When the gas-phase ion-pair formation e⁻ + In(CH2Ph)Cl2 → In(CH2Ph)Cl⁺ + Cl⁻ + e⁻ is calculated with PBE0-D3(BJ)//ωB97X-D3(BJ) (remark: not checked against measurements), the 0 K thermochemical limit for the reaction is 6.97 eV.
We ran DD-RSH-CAM on a substitutional molybdenum impurity at the gallium site (Mo_Ga) in beta-gallium sesquioxide (4i site, CN = 4 (O), mean d = 1.85 Å) and found that its distance between Mo and its nearest neighbor O in the 0 charge state is 1.88 Å and its off-center distance of the Mo dopant, charge state 0 is 0.38 Å.
We ran r2SCAN on HSE06 geometries on N on O's site next to a vacancy of O in monoclinic HfO2 (space group P21/c) (charge 0, spin 1/2, on the O site with 4 Hf at a mean 2.20 Å and the O site with 3 Hf at a mean 2.08 Å, about C1 symmetry, nucleus: Hf with 5 O at 2.07 to 2.17 Å and 1 N at 2.12 Å, 4.1 Å from the atom with the most spin) and found that its site spin magnetisation (Voronoi-cell integration) is 0.170 electrons.
When [Ni(C7H5N2)(H2O)5]+ in water (octahedral, triplet, ligand bound by 1 ring N; ligand, in any protonation state: benzimidazole) is calculated with B3LYP-D4/C-PCM with no outer waters, the nickel–ring nitrogen bond length is 2.010 Å, the shortest Ni–O(water) distance is 2.117 Å and the longest Ni–OH2 bond length is 2.124 Å.
When the lithium–hydrogen complex (Li_Zn–H_i) in indium gallium zinc oxide (InGaZnO4) (space group P2/m) (ordered-cation model, N↑ − N↓ equivalent to 1 μB at q = +1 and 0 μB at q = 0) is calculated with HSE06 hybrid DFT (remark: such energies were too low in their lab check), the vertical photoluminescence energy for electron capture at charge +1 is 1.71 eV and the E_abs for hole photoemission to the valence band from q = +1 (vertical) is 1.31 eV.
We ran DFT (PBEsol) on a 4-atom Ti cluster on bare θ-TaN(0001), ending in Ta (lowest flat-lying form) and found that its shortest Ti-Ti bond length in the cluster is 2.59 Å, its shortest adsorbate–Ta(surface) distance is 2.63 Å, its net Bader charge of the cluster is 1.40 e, its net Hirshfeld spin moment of the cluster is 0.4 Bohr magnetons and its cluster adhesion energy referenced to the unrelaxed gas-phase cluster in its supported shape (positive means bound) is 14.71 eV.
We ran r2SCAN with spin–orbit coupling + Boltzmann transport with a constant mean free path on strontium digallide (SrGa2) (space group P6/mmm) (crystal structure from r2SCAN) (remark: not checked against measurements) and found that its three-axis-averaged transverse orbital Δρ/ρ(0) at Bℓ = 100 T nm (ℓ the mean free path) is 0.43 %, its three-axis-averaged transverse orbital Δρ/ρ(0) at Bℓ = 1000 T nm (ℓ the mean free path) is 18 %, its orbital contribution to the longitudinal magnetoresistance at Bλ = 100 T nm, averaged over x, y and z is 0.091 % and its orbital contribution to the longitudinal magnetoresistance at Bλ = 1000 T nm, averaged over x, y and z is 4.3 %.
We ran LAK on r2SCAN geometries on heavily doped SiGe (F-43m) with 1.56% substitution of Si by Al ([Al] = 3.7×10²⁰ cm⁻³) (ordered alloy supercell, periodic charge-neutral doping, pristine r2SCAN lattice constants, SOC not included) (remark: the same calculation in HSE06 missed its lab check) and found that its calculated doping-induced band gap change between the host-like band edges is -0.041 eV.